Zr4Si3Ge5 [Cm]; vdW-DF-cx; density of states within about 0.4 eV of the Fermi level: 0.314 states/eV per atom